Simulation summary

Formula & Symmetry & System & Method & Remark & Formation energy [eV] \\
\hline
YScN2 & Cm & neutral Y-on-Sc antisite (site 1 of 3), 36-atom cell, from the pure elements & PET-OMAD-S (machine-learned potential) & - & 0.5 \\
Sc2AlN3 & I4/mmm & neutral Al-on-Sc antisite, 30-atom cell, from the pure elements & r2SCAN & doubtful: it includes the strain energy of another functional's geometry & 1.8 \\